First-principles data

According to PBE+D3, SrPbAsI (Pmm2, orthorhombic) has a lowest zone-center optical phonon frequency (negative if imaginary) of -27.49 1/cm.
According to optB88-vdW, romarchite (SnO) (biaxial ε<sub>∥</sub> = +2.4%, (001) plane) has a lowest zone-center optical phonon frequency (negative if imaginary) of 108.4 1/cm.
According to MACE-MPA-0 (machine-learned potential), V2Nb2MoC5 (R-3m) has a lowest zone-center optical phonon frequency (negative if imaginary) of -53.65 1/cm.
At the SevenNet-l3i5 (machine-learned potential) level, BaSrV<sub>2</sub>S<sub>6</sub> (P-6m2, hexagonal) shows a lowest zone-center optical phonon frequency (negative if imaginary) of -177.1 1/cm.
At the PET-OMat-S (machine-learned potential) level, InBAlN<sub>3</sub> (P3m1, trigonal) shows a lowest zone-center optical phonon frequency (negative if imaginary) of 14.94 1/cm.
According to DFT-PBE, Ga<sub>5</sub>P<sub>4</sub>As (R3m, rhombohedral) has a lowest zone-center optical phonon frequency (negative if imaginary) of 51.16 1/cm.
At the DFT-PBEsol level, Ba<sub>2</sub>NbZrO<sub>6</sub> (P4/mmm, tetragonal) shows a lowest zone-center optical phonon frequency (negative if imaginary) of 82.46 1/cm.
According to DFT-r2SCAN, vacancy-ordered double perovskite Cs2TeCl6 (Fm-3m) (+2% biaxial strain in the (001) plane) has a lowest zone-center optical phonon frequency (negative if imaginary) of 37.94 1/cm, a mean electronic dielectric constant ε<sub>∞</sub> of 3.061, a static refractive index n(0) averaged over directions of 1.749 and a double refraction (n<sub>e</sub> − n<sub>o</sub>) of -0.001.
At the PET-OMat-S (machine-learned potential) level, SnSi<sub>3</sub> (P-4m2, tetragonal) shows a lowest zone-center optical phonon frequency (negative if imaginary) of 96.48 1/cm.
According to MACE-MPA-0 (machine-learned potential), LuTaO4 (P-4m2) has a lowest zone-center optical phonon frequency (negative if imaginary) of -123.4 1/cm.
According to PET-OMat-S (machine-learned potential), CrZrCN (R3m) (remark: not the ground state) has a lowest zone-center optical phonon frequency (negative if imaginary) of 150.7 1/cm.
At the GFN1-xTB (tight binding) level, SiGe (P21/m) (-2% biaxial strain in the (001) plane) shows a lowest zone-center optical phonon frequency (negative if imaginary) of 64.70 1/cm.
According to DFT-PBEsol, Ta<sub>2</sub>NbC<sub>3</sub> (P-62c, hexagonal) has a lowest zone-center optical phonon frequency (negative if imaginary) of -120.1 1/cm.
At the MACE-MPA-0 (machine-learned potential) level, Sr₂RuSnO₆ (C2/m) shows a lowest zone-center optical phonon frequency (negative if imaginary) of 79.16 1/cm.
At the DFT-PBE level, CoWSi<sub>2</sub> (P4/mmm, tetragonal) shows a lowest zone-center optical phonon frequency (negative if imaginary) of 48.16 1/cm.
According to PET-MAD-S 1.6 (machine-learned potential), 2H-Ge (P = 1.5 GPa) has a lowest zone-center optical phonon frequency (negative if imaginary) of 59.73 1/cm.
According to MS2, hexagonal La<sub>2</sub>O<sub>3</sub> (P-3m1, trigonal) (biaxial ε<sub>∥</sub> = -2.4%, (0001) plane) has a lowest zone-center optical phonon frequency (negative if imaginary) of 101.0 1/cm.
According to DFT-PBEsol, Ga (Cmce, orthorhombic) (biaxial ε<sub>∥</sub> = +2.4%, (100) plane) has a lowest zone-center optical phonon frequency (negative if imaginary) of 89.64 1/cm.
At the DFT (LDA) level, LiAg<sub>2</sub> (P2/m, monoclinic) (+1.5% axial strain in the [010] direction) shows a lowest zone-center optical phonon frequency (negative if imaginary) of 46.90 1/cm.
According to DFT-PBE, rhombohedral GeTe (biaxial ε<sub>∥</sub> = -1.5%, (11-20) plane) has a lowest zone-center optical phonon frequency (negative if imaginary) of 80.58 1/cm.
According to PET-OMat-S (machine-learned potential), Al<sub>4</sub>PN<sub>2</sub>Sb (Pmm2, orthorhombic) has a lowest zone-center optical phonon frequency (negative if imaginary) of 101.2 1/cm.
According to PBE+D3, trigonal Te (P3<sub>1</sub>21, trigonal) (uniaxial strain ∥ [1-100]: +3%, transverse dimensions constant) has a lowest zone-center optical phonon frequency (negative if imaginary) of 72.13 1/cm.
At the DFT-PBEsol level, a sheet of ZrTe2I2 (on the lattice of ThTe2I2) shows a lowest zone-center optical phonon frequency (negative if imaginary) of 32.27 1/cm.
At the PET-MAD-S 1.6+D3(BJ) (machine-learned potential) level, MgScTe2I (I-4m2) shows a lowest zone-center optical phonon frequency (negative if imaginary) of -60.05 1/cm.
At the DFT-PBE level, β-quartz SiO<sub>2</sub> (biaxial ε<sub>∥</sub> = +3%, (0001) plane) shows a lowest zone-center optical phonon frequency (negative if imaginary) of 54.56 1/cm.
According to PBE+D3(BJ), Mg<sub>2</sub>CaCl<sub>6</sub> (C2/m, monoclinic) has a lowest zone-center optical phonon frequency (negative if imaginary) of 58.05 1/cm, a mean electronic dielectric constant ε<sub>∞</sub> of 2.862 and a static refractive index n(0) averaged over directions of 1.692.
According to PET-OMat-S (machine-learned potential), InSb<sub>2</sub>Ga<sub>3</sub>N<sub>6</sub> (P31m, trigonal) has a lowest zone-center optical phonon frequency (negative if imaginary) of 76.00 1/cm.
According to PET-MAD-S 1.6 (machine-learned potential), yuanjiangite (AuSn) (uniaxial strain ∥ [11-20]: +2%, transverse dimensions constant) has a lowest zone-center optical phonon frequency (negative if imaginary) of 39.14 1/cm.
According to SevenNet-l3i5 (machine-learned potential), LiBSiS<sub>4</sub> (I-4, tetragonal) has a lowest zone-center optical phonon frequency (negative if imaginary) of 122.2 1/cm.
According to MACE-MPA-0 (machine-learned potential), Sn<sub>2</sub>Ge<sub>5</sub>C (P3m1, trigonal) has a lowest zone-center optical phonon frequency (negative if imaginary) of 36.57 1/cm.
According to DFT (LDA), 1T-NbS<sub>2</sub> has a lowest zone-center optical phonon frequency (negative if imaginary) of 235.0 1/cm.
At the DFT-PBEsol level, Al2NP (R3m) shows a lowest zone-center optical phonon frequency (negative if imaginary) of 147.5 1/cm.